Simulation summary

Q: What does RPBE//rev-vdW-DF2 give for the reaction CHNH2* → NH2* + CH* on Si-terminated IrSi(011) (axes b < a < c) (remark: not checked against measurements)?
A: The reaction energy E_rxn, non-interacting separate adsorbates is 0.00 eV.

Task: estimate the optB88-vdW//rev-vdW-DF2 result for the reaction Mo(N(CH3)2)2* → Mo(CH3NCH2)(N(CH3)2)* + H* on Mo(111) (remark: this method puts whole depositions too far uphill).
Answer: reaction energy E_rxn, non-interacting separate adsorbates -0.06 eV

Task: estimate the optB88-vdW//r²SCAN+rVV10 result for the reaction [C2H3O2]* + HfCp2Cl2 → Cl* + [C2H3O2]Hf(C5H5)2Cl* (HfCp2Cl2 = dichlorobis(cyclopentadienyl)hafnium) at a full inhibitor layer of acetic acid (bound by AcOH → C2H3O2* + ½ H2; 7.6 per nm²), less one molecule per cell, on bare Ru(0001) (1.57 nm² cell) (remark: not checked against measurements).
Answer: energy change of reaction from isolated reactants to adsorbed products -0.83 eV

Q: What does rev-vdW-DF2//r²SCAN+rVV10 give for the reaction [C2H5O]* + HfCl4 → Cl* + [C2H5O]HfCl3 at a full inhibitor layer of ethanol (bound by EtOH + OH* → C2H5O* + H2O; 5.9 per nm²), less one molecule per cell, on a-HfO2 (6.7 OH/nm²) (1.19 nm² cell) (remark: not checked against measurements; one patch of a glass that a learned potential made; the separated products may be too high)?
A: The ΔEr for non-interacting reactants going to non-interacting products is -0.45 eV.

Q: What does optB88-vdW//r²SCAN+rVV10 give for the reaction C11H19O2* + H* → Hthd at a full inhibitor layer of 2,2,6,6-tetramethyl-3,5-heptanedione (enol) (bound by Hthd + NH2* → C11H19O2* + NH3; 1.7 per nm²) on a-Si3N4 with an areal density of 4.3 per nm² for NH2 and 4.3 per nm² for NH (1.16 nm² cell) (remark: r2SCAN+rVV10 missed its lab check on layers' densities and losses; its edge-sharing tetrahedra may be unusually reactive; one patch of a glass that a learned potential made; the slab has a lower form)?
A: The reaction energy after desorption of the gaseous product is 4.15 eV.

Q: What does optB88-vdW//r²SCAN+rVV10 give for the reaction HfI4 → HfI3* + I* on OH-terminated a-MoO3 (4.1 OH/nm²) as a model for molybdenum native oxide (1.46 nm² cell) (remark: not checked against measurements; one patch of a glass that a learned potential made; the path is probably at a poor site)?
A: The energy change of reaction from isolated reactants to adsorbed products is -1.41 eV.

Task: estimate the r²SCAN+rVV10 result for the etch step *AlF + HCl(g) → *AlF-Cl + H (on 1 O) (HCl splitting its H-Cl bond) on a-Al2O3 with a surface fluorine concentration of 7.2 at./nm² (at a site with one Al that starts bonded to F at 1.78, O at 1.80, O at 1.88, O at 1.88 and O at 1.88 Å, 1.11 nm² cell) (remark: not checked against measurements; a surface atom is also pulled from its site; one patch of a glass that a learned potential made; one site of one small amorphous model; the surface is metastable, as it has a lower form).
Answer: product energy relative to the separated reactants -1.15 eV

Task: estimate the optB88-vdW//rev-vdW-DF2 result for the reaction Hf(CH3NCH2)(N(CH3)2)3* → Hf(N(CH3)2)3* + CH3NCH2* on Hf/N-terminated HfN(100) (remark: this method puts whole depositions too far uphill; the program warned about an electronic state).
Answer: reaction energy E_rxn, non-interacting separate adsorbates 0.59 eV

Q: What does HSE06-D3(BJ)//r²SCAN+rVV10 give for the etch step (*Si)SiBr3 + Br(g) → *Si• + SiBr4(g) (Br• breaking the last Si-Si back bond) on Si(111) with one H on each top Si atom (1.15 nm² cell) (remark: not checked against measurements; its electronic state is in doubt; without the halogen atom's spin-orbit coupling)?
A: The reaction energy from the separated reactants to the adsorbed products, before desorption is -1.17 eV.

Task: estimate the HSE06-D3(BJ)//r²SCAN+rVV10 result for the reaction Mo(CO)5* + H2 → Mo(CO)4(H2)* + CO on hydroxylated monoclinic ZrO2(-111), with 4.5 bridging OH per nm², carrying the product of Mo(CO)6 → Mo(CO)5* + CO (1.33 nm² cell) (remark: not checked against measurements).
Answer: energy change of reaction from isolated reactants to adsorbed products 0.78 eV, ΔEr for non-interacting reactants going to non-interacting products 1.01 eV and E_des of the gaseous product 0.23 eV

Task: estimate the optB88-vdW//r²SCAN+rVV10 result for the reaction O-H* + Si(NCO)4 → O-Si(NCO)3* + HNCO on a-SiO2 (4.1 OH/nm²) (1.45 nm² cell) (remark: not checked against measurements; one patch of a glass that a learned potential made; the slab has a lower form).
Answer: energy change of reaction from isolated reactants to adsorbed products -1.17 eV, ΔEr for non-interacting reactants going to non-interacting products -0.56 eV and E_des of the gaseous product 0.60 eV

Q: What does rev-vdW-DF2 give for cyclo[CCHCHCHCHCH]* + O* → cyclo[CCCHCHCHCH]* + OH* on Rh(111) (remark: not checked against measurements)?
A: The reaction energy E_rxn, non-interacting separate adsorbates is 0.67 eV.

Task: estimate the HSE06-D3(BJ)//r²SCAN+rVV10 result for the reaction O-H* + HfCl4 → O-HfCl3* + HCl on amorphous Ta2O5 with 4.7 OH per nm² (1.27 nm² cell) (remark: not checked against measurements; one patch of a glass that a learned potential made; other bonds change too; the slab has a lower form).
Answer: ΔEr for non-interacting reactants going to non-interacting products -1.60 eV and E_des of the gaseous product 0.43 eV

Q: What does optB88-vdW//rev-vdW-DF2 give for CF3C(O)2CHC(O)CF(O)O(a) → CF3C(O)2CHCO(a) + OCFO(a) on the copper (111) surface (remark: not checked against measurements)?
A: The reaction energy E_rxn, non-interacting separate adsorbates is -1.13 eV.

Q: What does rev-vdW-DF2 give for dissociation of adsorbed SiClF2 into SiF2* and Cl* on Si-terminated Mo5Si3(110) (remark: not checked against measurements)?
A: The reaction energy E_rxn, non-interacting separate adsorbates is -0.63 eV.

Task: estimate the RPBE//rev-vdW-DF2 result for *TiHF → *TiH + *F on the N/Ti-terminated TiN(100) facet (remark: this method puts whole depositions too far uphill).
Answer: reaction energy E_rxn, non-interacting separate adsorbates 1.35 eV

Q: What does r²SCAN+rVV10//rev-vdW-DF2 give for SiHCl2(ads) → SiHCl(ads) + Cl(ads) on tetragonal MoSi2(110) (Mo/Si termination) (remark: not checked against measurements)?
A: The reaction energy E_rxn, non-interacting separate adsorbates is -0.46 eV.

Task: estimate the optB88-vdW//rev-vdW-DF2 result for splitting of adsorbed cyclo[CH(SiH2)CHCHCHCH] into adsorbed Cp and adsorbed SiH2 on the Si-terminated (10-12) facet of NbSi2 (remark: not checked against measurements).
Answer: reaction energy E_rxn, non-interacting separate adsorbates 0.31 eV

Task: estimate the RPBE//r²SCAN+rVV10 result for the reaction PH* → P* + H* (decomposition of an adsorbed fragment; the group's H moves to a surface Si atom that is two bonds from its site) bridging the two atoms of one dimer (Si and Si) on otherwise clean pseudomorphic Si0.5Ge0.5(001)-2×1 on Si (−2.0% in-plane strain) (2.36 nm² cell) (remark: not checked against measurements; one random arrangement of the alloy; the path was followed in a higher electronic state).
Answer: reaction energy (negative = exothermic) 0.08 eV

Q: What does rev-vdW-DF2 give for the reaction IrF* → Ir* + F* on Ir(211) precovered with 11.0 O per nm² (1.09 nm² cell) (remark: this method puts whole depositions too far uphill; the layer rearranges into a higher form than its reference, and a lower one may exist; an adsorbed state may be short-lived; the search may have missed a lower arrangement of the layer)?
A: The reaction energy E_rxn, non-interacting separate adsorbates is 0.14 eV.

Task: estimate the r²SCAN+rVV10 result for the reaction MoF6 → MoF6* (between the inhibitors) at a full inhibitor layer of acetylacetone (enol) (bound by Hacac → C5H7O2* + ½ H2; 2.7 per nm²) on bare tungsten(110) (1.48 nm² cell) (remark: not checked against measurements; the inhibitors move aside, over an unknown barrier).
Answer: energy change of reaction from isolated reactants to adsorbed products -2.06 eV

Task: estimate the r²SCAN+rVV10//rev-vdW-DF2 result for the reaction SiF2N(CH3)2* → SiFN(CH3)2* + F* on Si-terminated Mo3Si(110) (remark: not checked against measurements).
Answer: reaction energy E_rxn, non-interacting separate adsorbates 0.52 eV

Q: What does rev-vdW-DF2 give for the H-transfer step from adsorbed CH2OH to the Ni(111) surface, CH2OH* → HCHO* + H* (remark: not checked against measurements)?
A: The reaction energy E_rxn, non-interacting separate adsorbates is -0.41 eV.

Task: estimate the RPBE//rev-vdW-DF2 result for dissociation of adsorbed CH3CHCH into CH3CCH* and H* on Al-terminated RuAl(100) (remark: not checked against measurements; the program warned about an electronic state).
Answer: reaction energy E_rxn, non-interacting separate adsorbates 0.44 eV

Task: estimate the rev-vdW-DF2 result for dissociation of adsorbed WOI into WI* and O* on Si-terminated t-WSi2(112) (tetragonal) (remark: this method puts whole depositions too far uphill; the surface itself rearranges).
Answer: reaction energy E_rxn, non-interacting separate adsorbates 0.07 eV

Task: estimate the r²SCAN+rVV10 result for the reaction B-N + HF → B-F + H-N of one molecule with one B-N bond in amorphous SiBCN with 8 at.% H (Si28B24N54C8H10 model) (at one 1.45 Å bond picked for a low transition state and for a low product, with the attacked B bonded to 3 N, and the leaving N to 1 H and 2 B at angles of 104° and 118° to the bond) (remark: this method missed its lab check on reaction energies; the glass is a bond-switching model; this glass's gap and easiest reactions may be those of defects; the attacked bond doesn't fully break).
Answer: energy of reaction from the separated gas molecule and glass, negative when energetically favored -2.73 eV

Q: What does r²SCAN+rVV10//rev-vdW-DF2 give for the surface reaction CH3NH(a) → CH3(a) + NH(a) on (Sc,Si)-terminated ScSi(010) in the c < a < b axis convention (remark: not checked against measurements; the program warned about an electronic state)?
A: The reaction energy E_rxn, non-interacting separate adsorbates is -0.02 eV.

Q: What does optB88-vdW//rev-vdW-DF2 give for the reaction Rh(CH3C(O)CHC(CH2)O)(acac)* → Rh(acac)* + CH3C(O)CHC(CH2)O* on Si-terminated MnP-type RhSi(011) (axes b < a < c) (acac: acetylacetonate) (remark: this method puts whole depositions too far uphill)?
A: The reaction energy E_rxn, non-interacting separate adsorbates is -1.32 eV.

Task: estimate the RPBE//rev-vdW-DF2 result for the surface step Ta(CH3)3Cl2* + AlH(CH3)2* → Ta(CH3)3Cl* + AlH(CH3)2Cl* on the aluminum-terminated (110) face of Al3Ta (remark: this method puts whole depositions too far uphill; an adsorbed state has a lower form, perhaps behind a barrier).
Answer: reaction energy E_rxn, non-interacting separate adsorbates -1.04 eV

Q: What does ωB97M-V//r²SCAN+rVV10 give for the reaction O-H* + MoO2Cl2 → O-MoO2Cl* + HCl at a full inhibitor layer of acetylacetone (enol) (bound by Hacac + OH* → C5H7O2* + H2O; 2.0 per nm²), less one molecule per cell, on a-TiO2 (4.1 OH/nm²) (1.46 nm² cell) (remark: not checked against measurements; one patch of a glass that a learned potential made)?
A: The ΔEr for non-interacting reactants going to non-interacting products is -0.45 eV.